Simulation summary

α-cristobalite SiO2(101) with 4.9 single silanols per nm², band of the O-H stretch of OH bonded to Si (one mode per cell) at the reacting site before the step Hf-O-H* + TiCl4 → Hf-O-TiCl3* + HCl (earlier: HfCl4 binds at O-H and loses Cl as HCl, then H2O replaces the grafted group's Cl with OH, releasing HCl (three times)), 1.6 nm² cell
functional: rev-vdW-DF2
⟨d⟩ of the stretching bonds: 0.974 angstrom